Simulation summary

With r2SCAN+rVV10, we obtain for C15H11N3O3 (Cc) a formation energy of -0.04 eV per atom.
Calculations on AlK<sub>2</sub>F<sub>5</sub> (P4/mmm) with r2SCAN shifted to the HSE06 gap yield a refractive index at 589 nm (across c) of 1.35 and a refractive index at 589 nm (along c) of 1.36.
With HSE06, we obtain for HfTe4Cl6 (P-1) a calculated least direct gap of 1.43 eV, a calculated band gap with spin-orbit coupling of 1.49 eV and a calculated least direct gap with spin-orbit coupling of 1.49 eV.
Calculations on PtCaSr<sub>2</sub>O<sub>6</sub> (P2<sub>1</sub>/c) with r2SCAN yield an elastic constant (C11) of 178 GPa, an elastic constant (C12) of 109 GPa, an elastic constant (C13) of 85.7 GPa, an elastic constant (C22) of 174 GPa, an elastic constant (C23) of 72.0 GPa and an elastic constant (C33) of 220 GPa.
Calculations on C<sub>2</sub>H<sub>4</sub>O<sub>6</sub>P<sub>2</sub>Sn<sub>2</sub> (P2<sub>1</sub>/c) with HSE06 yield a calculated band gap of 4.74 eV.
With r2SCAN, we obtain for La2AgAl2 (C2/m) a mean Bader basin volume (La) of 25.3 Å³, a mean Bader basin volume (Ag) of 29.0 Å³ and a mean Bader basin volume (Al) of 23.2 Å³.
Calculations on SnHgCu<sub>2</sub>Se<sub>2</sub>S<sub>2</sub> (C2) with r2SCAN yield an elastic constant (C11) of 94.4 GPa, an elastic constant (C12) of 55.9 GPa, an elastic constant (C13) of 44.6 GPa, an elastic constant (C22) of 83.7 GPa, an elastic constant (C23) of 55.9 GPa and an elastic constant (C33) of 94.1 GPa.
With HSE06, we obtain for GaTlCl<sub>4</sub> (Pnma) a calculated least direct gap of 5.43 eV, a calculated band gap with spin-orbit coupling of 5.18 eV and a calculated least direct gap with spin-orbit coupling of 5.18 eV.
Calculations on RhHf<sub>3</sub>Si<sub>3</sub> (Cmcm) with r2SCAN yield a field gradient Vzz (Rh) of 5.05 ×10²¹ V/m² and a field gradient's asymmetry (Rh) of 0.62.
Calculations on PtCo<sub>2</sub>Si<sub>2</sub> (P4/mbm) with r2SCAN yield an elastic constant (C11) of 382 GPa, an elastic constant (C12) of 200 GPa, an elastic constant (C13) of 148 GPa, an elastic constant (C33) of 376 GPa, an elastic constant (C44) of 75.6 GPa and an elastic constant (C66) of 93.4 GPa.
Calculations on Tl2CaCl3F (Immm) with r2SCAN+rVV10 yield an electron density of states mass of 1.3 m_e, an effective density of conduction states at 300 K of 3.7e+19 per cm³, a distance to the next conduction band of 0.68 eV, a hole mass of 0.88 m_e, a hole density of states mass of 1.5 m_e and an effective density of valence states at 300 K of 4.6e+19 per cm³.
Calculations on Pu<sub>2</sub>CoBa<sub>3</sub>O<sub>9</sub> (P-3m1) with HSE06 (remark: HSE06's gap comes out well under the semilocal one, so its electrons may have settled in another state) yield a calculated band gap of 0.00 eV.
Calculations on LiCe2I6 (P-1) with r2SCAN+rVV10 yield a formation energy of -1.52 eV per atom.
With HSE06, we obtain for CaTlSeBr (R3m) a calculated band gap of 2.95 eV.
With r2SCAN+rVV10, we obtain for the 119Sn Mössbauer spectrum of SnTiS<sub>3</sub> (P2<sub>1</sub>/m) an isomer shift against CaSnO3 or SnO2 (Sn) of 3.23 mm/s, a quadrupole splitting (Sn) of -0.89 mm/s, a field gradient Vzz (Sn) of 9.53 ×10²¹ V/m² and a field gradient's asymmetry (Sn) of 0.89.
With r2SCAN, we obtain for MnTiYGe<sub>2</sub> (I-4m2) an electrons per atom (filled shells, Ge 4s) of 1.4, a band centre from the Fermi level (filled shells, Ge 4s) of -9.15 eV, an electrons per atom (filled shells, Ge 4p) of 3.3 and a band centre from the Fermi level (filled shells, Ge 4p) of -3.01 eV.